{"compound": "half-Heusler BiCuMg(1 1 0) surface", "system": "thickness t = 6.7 Å", "method": "DFT-PBEsol", "density of states within about 0.2 eV of the Fermi level [states/eV per atom]": 0.326}
{"compound": "Ni2CoSi6(1 0 0) surface", "space_group": "I4/mmm", "system": "thickness t = 5.7 Å", "method": "DFT (r2SCAN)", "density of states within about 0.2 eV of the Fermi level [states/eV per atom]": 0.474}
{"compound": "Pt2LaSi2(1 1 0) surface", "space_group": "P4/nmm", "system": "thickness t = 4.3 Å", "method": "DFT (r2SCAN)", "density of states within about 0.2 eV of the Fermi level [states/eV per atom]": 0.639}
{"compound": "ReMoS4", "space_group": "Cc", "system": "ultrathin sheet, 2 monolayers", "method": "rev-vdW-DF2", "density of states within about 0.2 eV of the Fermi level [states/eV per atom]": 0.551}